compound, case, method, remark, result
"bare, unpassivated (100) TiN", "F atom (bonded to B, and to Ti of the surface; one of 2 alike) of intact adsorbed BF3, coverage = 0.86/nm2", r²SCAN ΔSCF on r²SCAN+rVV10 geometries, "its lab check passed, but had no case like this", "binding energy of the F 1s photoemission line (zero at the Fermi level, calibrated using one measured line) 687.01 eV"
amorphous Ta2O5 film surface with an areal OH density of 4.7/nm², "reaction C3H9OSi* + H* → C3H10OSi at a full inhibitor layer of (dimethylamino)trimethylsilane (bound by SiMe3(NMe2) + H* → SiC3H9* + C2H7N; 3.9 per nm²), 1.27 nm² supercell", transition-state theory on optB88-vdW//r²SCAN+rVV10, r2SCAN+rVV10 missed its lab check on layers' densities and losses; one patch of a glass that a learned potential made; the loss may only thin the layer; the slab has a lower form, "log10(r_net / s⁻¹) per site at 150 °C, competing reactions neglected 0.5; log10(r_net / s⁻¹) per site at 250 °C, competing reactions neglected 2.8; log10(r_net / s⁻¹) per site at 350 °C, competing reactions neglected 4.4; log10(r_net / s⁻¹) per site at 450 °C, competing reactions neglected 5.6"
amorphous phase of In-Ga-Zn-O with 4:2:3 cation stoichiometry, "Zn atom (bonded to 4 O; 2.73 Å from the defect) at an O vacancy holding two H (charge 0; as two H on metals; the missing O was bonded to 3 In; nearest metals In at 1.9 Å, In at 2.2 Å, In at 2.3 Å, Zn at 2.9 Å and Zn at 3.2 Å)", LAK on r²SCAN geometries, such values missed their lab check; a learned potential made the glass, C_Q (e²qQ/h) of ⁶⁷Zn -15.4 MHz
the gas-phase dissociative ionization e⁻ + HfF(NMe2) → Hf(NMe2)⁺ + F + 2 e⁻, -, B2GP-PLYP-D3(BJ)//ωB97X-D3(BJ), not checked against measurements, thermochemical onset at 0 K 12.67 eV